Task: estimate the r2SCAN+rVV10 result for the band of the C-C stretch of CH3 bonded to C (mixed with the rock of CH3 bonded to C; the higher in wavenumber of 2 such; 2 modes per cell) at the reacting site after the step N-H* + Hf(NEtMe)4 → N-Hf(NEtMe)3* + HNEtMe on AlN(10-10) slab with a single H adsorbed on every top-layer N and a single NH2 on every top-layer Al (A_cell = 0.9 nm²) (remark: noisy force constants; the product may have lower forms).
Answer: intensity-weighted ⟨ν̃_harm⟩ 1057 1/cm

Q: What does r2SCAN ΔSCF on HSE06 geometries give for a Ge atom (bonded to 3 O at 1.75 to 1.77 Å and 1 Ge at 2.51 Å; 1.4 Å from the defect's centre; 2.9 Å into the amorphous GeO2 from the interface) at an O vacancy (charge 0; 1.5 Å into the amorphous GeO2 from the interface) in a stack of Ge(001) with an overlayer of GeO2 (remark: atoms' shifts narrowly missed their lab check; one small model of the interface; includes this model's interface dipole)?
A: The ΔBE(Ge 2p) vs. the interior mean of defect-free Ge is 1.35 eV.

Task: estimate the LAK with a full core hole on r2SCAN geometries result for a random O atom in amorphous In-Ga-Zn oxide (In:Ga:Zn = 10:1:1) (defect-free) (remark: such values missed their lab check; a learned potential made the glass).
Answer: centre of gravity of the oxygen K-edge X-ray absorption from 528 to 548 eV, with 1 eV broadening and the energy scale set by the measured ZnO peak, largest of 56 site values 538.86 eV, 1-standard-deviation spread in the center of gravity of the O K-edge absorption spectrum over 56 sites 0.25 eV, centre of gravity of the oxygen K-edge absorption spectrum in the range 528–548 eV (broadened by 1 eV, calibrated to the experimental ZnO peak), mean for the 5 sites with 2 In and 1 Ga nearest neighbours 538.30 eV, centre of gravity of the oxygen K-edge absorption spectrum in the range 528–548 eV (broadened by 1 eV, calibrated to the experimental ZnO peak), mean for the 3 sites with 2 In and 1 Zn nearest neighbours 538.48 eV, center of gravity of the O K-edge absorption from 528 to 548 eV (mean of the 14 sites coordinated to 3 In, 1 eV broadening, energy scale calibrated to the measured ZnO peak) 538.26 eV and centre of gravity of the oxygen K-edge absorption spectrum in the range 528–548 eV (broadened by 1 eV, calibrated to the experimental ZnO peak), mean for the 7 sites with 3 In and 1 Ga nearest neighbours 538.44 eV

Task: estimate the r²SCAN result for an O atom (bonded to 1 In and 3 Zn; to 1 In and 4 Zn without the defect; 2.87 Å from the defect) at an O vacancy holding one H (charge +1; as H on metal; the missing O was bonded to 1 In and 3 Zn; nearest metals Zn at 2.0 Å, Zn at 2.2 Å, In at 2.6 Å, Zn at 2.7 Å and Zn at 3.2 Å) in a-InZnO (In:Zn = 1:5) (remark: not checked against measurements; a learned potential made the glass; without the cell's charged background, about 0.2 eV higher per unit of positive charge; with the core hole its sign may differ).
Answer: initial-state O 1s core-level binding energy shift relative to the O average in the defect-free film 0.24 eV and initial-state O 1s core-level binding energy shift relative to the same atom in the defect-free structure -0.08 eV